Computed values

At the hybrid DFT (HSE06) level, a phosphorus-on-silicon substitution (site 4 of 5) in Sn7Si5 in Pm (1 in 10) shows a computed electronic gap between occupied and empty levels of 0.000 eV.

According to DFT (r2SCAN), P substituting for O (next to 1 Hf and 2 Ti) in HfTi2GeO8 in Immm (1 in 32) has a computed largest energy gap near the Fermi level of 1.173 eV and a computed electronic gap between occupied and empty levels of 1.173 eV.

At the DFT (PBEsol) level, Mg substituting for Ca in CaRuO4 in I41/amd (1 in 6) shows a computed largest energy gap near the Fermi level of 0.328 eV and a computed electronic gap between occupied and empty levels of 0.328 eV.

According to r2SCAN+rVV10, YCoGe2(100) in Cmcm (8.2 Å film) has a surface formation energy of 1.7 J m-2.

At the DFT (r2SCAN) level, manganese(II) oxide in P-62m shows a net magnetic moment μ of 2.4 Bohr magnetons per atom.

According to r2SCAN+rVV10, a scandium-on-calcium substitution in CsCaP in P4/nmm (1 in 8) has an energy of substitution of 0.7 eV.

According to DFT (PBEsol), Mg2AlIn3Te8 in C2 has an average electron effective mass of 0.13 m_e.

At the DFT (r2SCAN) level, GeSiO4(001) in P-421m (11.2 Å film) shows a surface formation energy of 2.8 J m-2.

According to r2SCAN+SOC, W substituting for Mo (14-fold site) in Mo3Cr in P4/mmm (1 in 24) has an energy of substitution of 0.0 eV.

At the hybrid DFT (HSE06) level, TaMo2C(11-20) in P63/mmc (6.0 Å film) (remark: doubtful: the cells may differ in a second way, such as a distortion that only some of them made, so their differences needn't come from the stated change) shows a N(E) within ~0.2 eV of EF of 0.470 states/eV per atom.

At the BEEF-vdW level, TaCuPt6 in P4/mmm shows a N(E) within ~0.4 eV of EF of 0.705 states/eV per atom.

According to DFT (r2SCAN), Ti2NbSn(010) in Cmcm (9.6 Å film) has a vacuum work function of 4.5 eV.

At the DFT (PBEsol) level, a neutral selenium antisite on the sulfur site (next to 1 Hg and 3 Zn) in HgZnSSe in Pm (32-atom cell, from the pure elements) shows a formation energy of 0.1 eV.

According to DFT (r2SCAN), Sn2Ge2SeTe3 in R3m has a unit-cell edge length a of 4.268 Å and a lattice parameter c of 44.64 Å.

At the hybrid DFT (HSE06) level, TiZn in P4/mmm (remark: doubtful: it includes the strain energy of another functional's geometry) shows a heat of formation of -0.1 eV/atom.

According to DFT (r2SCAN), a neutral oxygen vacancy (2-fold site) in cubic potassium bismuthate in Pn-3 (60-atom cell) has a computed largest energy gap near the Fermi level of 0.856 eV and a computed electronic gap between occupied and empty levels of 0.094 eV. Experiment gives undoped KBiO3 (phase not stated) a band gap of 2.04 eV.

According to r2SCAN+rVV10, a neutral tin vacancy (site 1 of 5) in Sn7ZnO8 in Amm2 (32-atom cell, from the pure elements) has a formation energy of 2.2 eV.

According to DFT (LDA), a (001) film of MnGaSn (about 12 Å thick, with In for the outermost Sn) has a vacuum work function of 4.5 eV.

At the OFR2 level, Sc4BiSb2 in I-42d shows a N(E) within ~0.4 eV of EF of 0.992 states/eV per atom.

According to BLYP, Sr4CaS5(100) in I4/mmm (4.2 Å film) has a valence band maximum below the vacuum level of 4.5 eV.

According to DFT (PBEsol), Pt3AuZn4(110) in P4/mmm (10.1 Å film) has a surface formation energy of 1.7 J m-2.

According to DFT (LDA), Ir4Rh3 in I4/mmm has a N(E) within ~0.2 eV of EF of 1.018 states/eV per atom.

According to hybrid DFT (HSE06), a (11-20) film of LiYbPb (about 10 Å thick) (remark: doubtful: this k-mesh is coarse for a metal) has a vacuum work function of 3.6 eV.

At the rev-vdW-DF2 level, a sheet of Mg2VBr6 in C2/m (2 layers) shows a largest atomic spin magnetic moment of 2.617 μ_B.

According to MS0, a neutral yttrium antisite on the scandium site (8-fold site) in YSc4Ir5 in P4/mmm (40-atom cell, from the pure elements) (remark: doubtful: it includes the strain energy of another functional's geometry) has a formation energy of 0.9 eV.

According to HSE06+D3, a sheet of In2S2Se in R-3m (1 layer) has a mean NN distance of 2.596 Å, a distance between the outermost atomic planes of 6.151 Å and a unit-cell edge length a of 3.844 Å.

According to HSE06@PBE, the (0001) surface plane of quartz (silica) in P3221 (7.3 Å film) has a valence band maximum below the vacuum level of 9.8 eV. In experiments on SiO2 (amorphous), the ionisation energy is 9.4 eV.

At the DFT (r2SCAN) level, an aluminum-on-indium substitution (site 1 of 3) in ScIn3GaN5 in Imm2 (1 in 15) shows an energy of substitution of -2.8 eV.

According to HISS, titanium monoselenide(11-20) in P-6m2 (10.1 Å film) has a vacuum work function of 3.7 eV.

According to hybrid DFT (HSE06), BaCuCoF6 in C2 has a largest atomic spin magnetic moment of 2.766 μ_B.

According to DFT (r2SCAN), CdZn4S2Se3(11-20) in R3m (4.0 Å film) has a valence band maximum below the vacuum level of 6.2 eV.

According to optPBE-vdW, a neutral cesium vacancy in CsHg2InTe4 in I222 (32-atom cell, from the pure elements) (remark: doubtful: it includes the strain energy of another functional's geometry) has a formation energy of 3.9 eV.